DFT results

Ru5W (space group P-62m, #189), (11-20) slab by r2SCAN meta-GGA → specific surface energy 3.01 J/m^2
BiIn28Ga3O48 (space group P-1), (1-11) surface by r2SCAN meta-GGA → specific surface energy 1.00 J/m^2